When PbBiO$_2$I in #63 is calculated with r2SCAN meta-GGA, the V$_{zz}$ at the Pb nucleus is -4.73 ×10²¹ V/m², the EFG asymmetry parameter η at the Pb site is 0.60, the V$_{zz}$ at the Bi nucleus is -28.4 ×10²¹ V/m², the EFG asymmetry parameter η at the Bi site is 0.26, the Bi quadrupolar coupling constant C$_Q$ (absolute value) is 290 MHz and the highest pure quadrupole resonance frequency of bismuth is 48.1 MHz.

We ran r2SCAN meta-GGA on La$_2$Pd$_4$GaAl in #164 and found that its V$_{zz}$ at the La nucleus is -9.81 ×10²¹ V/m², its EFG asymmetry parameter η at the La site is 0.00, its La quadrupolar coupling constant C$_Q$ (absolute value) is 48.9 MHz, its highest pure quadrupole resonance frequency of lanthanum is 10.5 MHz, its V$_{zz}$ at the Ga nucleus is 9.95 ×10²¹ V/m² and its EFG asymmetry parameter η at the Ga site is 0.00.

We ran r2SCAN meta-GGA on Ba$_3$Au$_4$Al$_4$ in #217 and found that its V$_{zz}$ at the Ba nucleus is -13.2 ×10²¹ V/m², its EFG asymmetry parameter η at the Ba site is 0.00, its Ba quadrupolar coupling constant C$_Q$ (absolute value) is 75.6 MHz, its highest pure quadrupole resonance frequency of barium is 37.8 MHz, its V$_{zz}$ at the Al nucleus is -0.57 ×10²¹ V/m² and its EFG asymmetry parameter η at the Al site is 0.00.

We ran r²SCAN+U+rVV10 on HgFeO$_3$ in #11 and found that its V$_{zz}$ at the Fe nucleus is -1.64 ×10²¹ V/m² and its EFG asymmetry parameter η at the Fe site is 0.49.

We ran r2SCAN meta-GGA on La$_2$Rh$_3$Cu in #166 and found that its V$_{zz}$ at the Cu nucleus is -5.40 ×10²¹ V/m², its EFG asymmetry parameter η at the Cu site is 0.00, its Cu quadrupolar coupling constant C$_Q$ (absolute value) is 28.7 MHz and its highest pure quadrupole resonance frequency of copper is 14.4 MHz.

We ran r²SCAN+U on SrLaFeRuO$_6$ in #7 and found that its V$_{zz}$ at the Sr nucleus is -3.98 ×10²¹ V/m², its EFG asymmetry parameter η at the Sr site is 0.55, its Sr quadrupolar coupling constant C$_Q$ (absolute value) is 29.4 MHz, its highest pure quadrupole resonance frequency of strontium is 4.78 MHz, its V$_{zz}$ at the La nucleus is -10.3 ×10²¹ V/m² and its EFG asymmetry parameter η at the La site is 0.55.

When Sc2PdSn in P21/m is calculated with r2SCAN meta-GGA, the V$_{zz}$ at the Pd nucleus is 4.80 ×10²¹ V/m², the EFG asymmetry parameter η at the Pd site is 0.17, the Pd quadrupolar coupling constant C$_Q$ (absolute value) is 76.6 MHz, the highest pure quadrupole resonance frequency of palladium is 22.8 MHz, the V$_{zz}$ at the Sn nucleus is 9.89 ×10²¹ V/m² and the EFG asymmetry parameter η at the Sn site is 0.07.

When Ca$_3$Au$_3$Zn$_2$ in #63 is calculated with r2SCAN meta-GGA, the V$_{zz}$ at the Zn nucleus is 3.11 ×10²¹ V/m², the EFG asymmetry parameter η at the Zn site is 0.03, the Zn quadrupolar coupling constant C$_Q$ (absolute value) is 9.18 MHz and the highest pure quadrupole resonance frequency of zinc is 2.75 MHz.

When CoSi$_{64}$ in #166 is calculated with r2SCAN meta-GGA, the V$_{zz}$ at the Co nucleus is 21.0 ×10²¹ V/m², the EFG asymmetry parameter η at the Co site is 0.00, the Co quadrupolar coupling constant C$_Q$ (absolute value) is 214 MHz and the highest pure quadrupole resonance frequency of cobalt is 45.8 MHz.

When AcCoTcO$_6$ in #149 is calculated with r²SCAN+U, the V$_{zz}$ at the Co nucleus is 1.74 ×10²¹ V/m², the EFG asymmetry parameter η at the Co site is 0.17, the Co quadrupolar coupling constant C$_Q$ (absolute value) is 17.7 MHz, the highest pure quadrupole resonance frequency of cobalt is 3.78 MHz, the V$_{zz}$ at the Ac nucleus is -10.3 ×10²¹ V/m² and the EFG asymmetry parameter η at the Ac site is 0.01.

We ran r²SCAN+rVV10 on BaSnTe$_2$ in #14 and found that its V$_{zz}$ at the Ba nucleus is 6.54 ×10²¹ V/m², its EFG asymmetry parameter η at the Ba site is 0.03, its Ba quadrupolar coupling constant C$_Q$ (absolute value) is 37.3 MHz, its highest pure quadrupole resonance frequency of barium is 18.7 MHz, its V$_{zz}$ at the Sn nucleus is -12.1 ×10²¹ V/m² and its EFG asymmetry parameter η at the Sn site is 0.61.

We ran r²SCAN+rVV10 on monoclinic UMg2Rb3S6 in C2/m and found that its V$_{zz}$ at the Mg nucleus is 0.192 ×10²¹ V/m², its EFG asymmetry parameter η at the Mg site is 0.36, its Mg quadrupolar coupling constant C$_Q$ (absolute value) is 0.925 MHz and its highest pure quadrupole resonance frequency of magnesium is 0.271 MHz.

When Ba3Pd3Al in Cmcm is calculated with r2SCAN meta-GGA, the V$_{zz}$ at the Al nucleus is 2.78 ×10²¹ V/m², the EFG asymmetry parameter η at the Al site is 0.33, the Al quadrupolar coupling constant C$_Q$ (absolute value) is 9.85 MHz and the highest pure quadrupole resonance frequency of aluminum is 2.89 MHz.

We ran r2SCAN meta-GGA on CrSi in #129 and found that its V$_{zz}$ at the Cr nucleus is -1.78 ×10²¹ V/m², its EFG asymmetry parameter η at the Cr site is 0.00, its Cr quadrupolar coupling constant C$_Q$ (absolute value) is 6.46 MHz, its highest pure quadrupole resonance frequency of chromium is 3.23 MHz, its V$_{zz}$ at the Si nucleus is -2.56 ×10²¹ V/m² and its EFG asymmetry parameter η at the Si site is 0.00.

When K2Pu2Cl7 in Cmmm is calculated with r²SCAN+U, the V$_{zz}$ at the K nucleus is 1.68 ×10²¹ V/m², the EFG asymmetry parameter η at the K site is 0.07, the K quadrupolar coupling constant C$_Q$ (absolute value) is 2.45 MHz and the highest pure quadrupole resonance frequency of potassium is 1.23 MHz.

We ran r2SCAN meta-GGA on RbCuO in #139 and found that its V$_{zz}$ at the Rb nucleus is 6.44 ×10²¹ V/m², its EFG asymmetry parameter η at the Rb site is 0.80, its Rb quadrupolar coupling constant C$_Q$ (absolute value) is 20.8 MHz, its highest pure quadrupole resonance frequency of rubidium is 11.4 MHz, its V$_{zz}$ at the Cu nucleus is -9.22 ×10²¹ V/m² and its EFG asymmetry parameter η at the Cu site is 0.08.